Calculated properties

InP (indium(III) phosphide), substitutional Sb impurity at the In site, +2 charge state, excluding phonon scattering by free carriers
functional: PBEsol (partly with r²SCAN force constants) + T-matrix and Boltzmann transport
remark: the same calculation in r2SCAN missed its lab check on dopants that give free carriers; the defect's scattering is probably a little low
critical defect density nc for a 10% loss of lattice thermal conductivity (LTC) at 300 K: 1.4e+19 cm⁻³
critical defect density nc for a 50% loss of lattice thermal conductivity (LTC) at 300 K: 2.6e+20 cm⁻³

alpha-aluminum oxide, substitutional Ga impurity at the Al site, charge state 0, orientational average
functional: PBEsol (partly with r²SCAN force constants) + T-matrix and Boltzmann transport
remark: the same calculation in r2SCAN missed its lab check
critical defect density nc for a 10% loss of lattice thermal conductivity (LTC) at 300 K: 6.1e+19 cm⁻³

GaAs (gallium(III) arsenide), substitutional Te impurity at the As site, +1 charge state, excluding phonon scattering by free carriers
functional: r²SCAN + T-matrix and Boltzmann transport
remark: this method missed its lab check on dopants that give free carriers; the defect's scattering is probably a little low
critical defect density nc for a 10% loss of lattice thermal conductivity (LTC) at 300 K: 3e+19 cm⁻³
critical defect density nc for a 50% loss of lattice thermal conductivity (LTC) at 300 K: 4.6e+20 cm⁻³

AlN (aluminum nitride), O interstitial, orientation-averaged, net charge +1 e, 1 unpaired e⁻, free-carrier scattering not included
functional: HSE06 (partly with r²SCAN force constants) + T-matrix and Boltzmann transport
remark: the same calculation in r2SCAN missed its lab check on dopants that give free carriers; the defect's scattering is probably a little low; leaves out scattering by the defect's spin or reorientation
critical defect density nc for a 10% loss of lattice thermal conductivity (LTC) at 300 K: 7.6e+18 cm⁻³
critical defect density nc for a 50% loss of lattice thermal conductivity (LTC) at 300 K: 1.3e+20 cm⁻³

B3 aluminium phosphide, substitutional Zr impurity at the Al site, +1 charge state, excluding phonon scattering by free carriers
functional: PBEsol (partly with r²SCAN force constants) + T-matrix and Boltzmann transport
remark: the same calculation in r2SCAN missed its lab check on dopants that give free carriers; the defect's scattering is probably a little low; from a small supercell, whose images affect the defect strongly
critical defect density nc for a 10% loss of lattice thermal conductivity (LTC) at 300 K: 2.2e+18 cm⁻³
critical defect density nc for a 50% loss of lattice thermal conductivity (LTC) at 300 K: 6.5e+19 cm⁻³

bixbyite In2O3 (space group Ia-3), As on O's site, charge +1, As relaxed off the site, no free-carrier scattering
functional: r²SCAN + T-matrix and Boltzmann transport
remark: this method missed its lab check on dopants that give free carriers; the defect's scattering is probably a little low
critical defect density nc for a 10% loss of lattice thermal conductivity (LTC) at 300 K: 2.1e+19 cm⁻³
critical defect density nc for a 50% loss of lattice thermal conductivity (LTC) at 300 K: 4.1e+20 cm⁻³

zinc blende GeSi, Ni interstitial, ordered approximant, zero net defect charge
functional: PBEsol (partly with r²SCAN force constants) + T-matrix and Boltzmann transport
remark: the same calculation in r2SCAN missed its lab check; the real, disordered material conducts heat much less well; rough, as an atom is too loosely held to be harmonic
critical defect density nc for a 10% loss of lattice thermal conductivity (LTC) at 300 K: 2.8e+18 cm⁻³
critical defect density nc for a 50% loss of lattice thermal conductivity (LTC) at 300 K: 6.9e+19 cm⁻³

β-gallium(III) oxide, substitutional As impurity at the Ga site, octahedral Ga site, neutral charge state, directionally averaged
functional: HSE06 (partly with r²SCAN force constants) + T-matrix and Boltzmann transport
remark: the same calculation in r2SCAN missed its lab check
critical defect density nc for a 10% loss of lattice thermal conductivity (LTC) at 300 K: 9.3e+19 cm⁻³